Computed values

compound & symmetry & system & theory & remark & result \\
\hline
MgPb$_3$ & P$\bar{6}$m2, no. 187 & - & DFT-PBE & - & density of states within about 0.2 eV of the Fermi energy 0.491 states/eV per atom; Fermi velocity averaged over the Fermi surface 10.69 10⁵ m/s; G$_{Hill}$ 7.98 GPa; E$_{Hill}$ 22.36 GPa; elastic stiffness coefficient c$_{11}$ 53.89 GPa; elastic stiffness coefficient c$_{12}$ 32.07 GPa \\
NaGa4 & I4/mmm & -3.6% biaxial strain in the (001) plane & DFT-r2SCAN & - & density of states within about 0.2 eV of the Fermi energy 0.160 states/eV per atom; energy relative to the unstrained structure 20.68 meV atom⁻¹; mean in-plane stress (negative in compression) -4.819 GPa \\
WAs & I41md & on the lattice of TaAs & DFT-PBE & - & density of states within about 0.2 eV of the Fermi energy 0.735 states/eV per atom; Fermi velocity averaged over the Fermi surface 3.571 10⁵ m/s \\
TaW$_7$ & C2/m, no. 12 & (001) biaxial strain, ε = -2.25% & SCAN & - & density of states within about 0.2 eV of the Fermi energy 0.378 states/eV per atom \\
NiAs-type TiAs & P63/mmc & +0.8% biaxial strain in the (0001) plane & DFT-r2SCAN & - & density of states within about 0.2 eV of the Fermi energy 0.748 states/eV per atom; Fermi velocity averaged over the Fermi surface 3.122 10⁵ m/s; energy relative to the unstrained structure 1.159 meV atom⁻¹; mean in-plane stress (negative in compression) 1.217 GPa \\
MnNiTe$_2$ & R$\bar{3}$m, no. 166 & - & DFT-PBE & doubtful & density of states within about 0.2 eV of the Fermi energy 0.453 states/eV per atom; Fermi velocity averaged over the Fermi surface 4.772 10⁵ m/s; spin polarization near E$_F$ 20.33 %; highest spin moment of any atom 3.632 μB \\
AsISn$_2$ & Pmc2$_1$, no. 26 & uniaxial strain ∥ [001]: -1.6% & DFT (LDA) & - & density of states within about 0.2 eV of the Fermi energy 0.226 states/eV per atom \\
CdGeP$_2$ & R3m, no. 160 & (0001) biaxial strain, ε = -3% & DFT (LDA) & - & density of states within about 0.2 eV of the Fermi energy 0.288 states/eV per atom; energy relative to the unstrained structure 15.11 meV atom⁻¹; mean in-plane stress (negative in compression) -3.757 GPa \\
InAuSe & Cmme & - & DFT-r2SCAN & - & density of states within about 0.2 eV of the Fermi energy 0.170 states/eV per atom \\
AlInSe$_3$ & P6$_3$/mmc, no. 194 & - & DFT-PBEsol & doubtful & density of states within about 0.2 eV of the Fermi energy 0.014 states/eV per atom \\
AlCuNi & Pmmm, no. 47 & - & DFT-PBE & - & density of states within about 0.2 eV of the Fermi energy 0.427 states/eV per atom; Fermi velocity averaged over the Fermi surface 6.272 10⁵ m/s \\
NbO$_3$Pb & Pm$\bar{3}$m, no. 221 & - & DFT-r2SCAN & - & density of states within about 0.2 eV of the Fermi energy 0.365 states/eV per atom \\
Ba2GaSbO6 & P4/mmm & - & WC & doubtful & density of states within about 0.2 eV of the Fermi energy 0.033 states/eV per atom \\
rocksalt PSn & - & - & DFT-PBE & - & density of states within about 0.2 eV of the Fermi energy 0.325 states/eV per atom \\
Al$_2$CoNb & I$\bar{4}$m2, no. 119 & - & DFT-PBEsol & - & density of states within about 0.2 eV of the Fermi energy 0.762 states/eV per atom; Fermi velocity averaged over the Fermi surface 2.636 10⁵ m/s \\
Ge$_3$Pt$_4$Si & Pm, no. 6 & - & WC & - & density of states within about 0.2 eV of the Fermi energy 0.252 states/eV per atom \\
CoNiW$_4$ & R$\bar{3}$m, no. 166 & under an applied pressure of 6 GPa & DFT-PBEsol & - & density of states within about 0.2 eV of the Fermi energy 1.087 states/eV per atom; spin polarization near E$_F$ -4.31 %; highest spin moment of any atom 0.558 μB \\
B$_2$LuOs$_3$ & P6/mmm, no. 191 & - & PW91 & - & density of states within about 0.2 eV of the Fermi energy 0.496 states/eV per atom \\
Ag$_6$AlSn & Pmm2, no. 25 & - & DFT-PBE & - & density of states within about 0.2 eV of the Fermi energy 0.288 states/eV per atom \\
Se$_2$Te$_2$TiW & P$\bar{6}$m2, no. 187 & (0001) biaxial strain, ε = +1% & rev-vdW-DF2 & doubtful: the average over energy may be far from the value at the Fermi level itself, and can even change the other way & density of states within about 0.2 eV of the Fermi energy 0.522 states/eV per atom \\
MoNbSe4 & P-6m2 & at 8 GPa & LAK & - & density of states within about 0.2 eV of the Fermi energy 0.406 states/eV per atom \\
B2 YRh & Pm-3m & - & DFT-PBE & doubtful & density of states within about 0.2 eV of the Fermi energy 0.546 states/eV per atom; Fermi velocity averaged over the Fermi surface 4.838 10⁵ m/s \\
AlCoRuTa & P4mm, no. 99 & (001) biaxial strain, ε = +1.5% & DFT-r2SCAN & - & density of states within about 0.2 eV of the Fermi energy 0.456 states/eV per atom; Fermi velocity averaged over the Fermi surface 3.443 10⁵ m/s; energy relative to the unstrained structure 8.414 meV atom⁻¹; mean in-plane stress (negative in compression) 6.590 GPa \\
Al$_2$CuGeTe$_5$ & P3m1, no. 156 & - & DFT (LDA) & doubtful & density of states within about 0.2 eV of the Fermi energy 0.409 states/eV per atom \\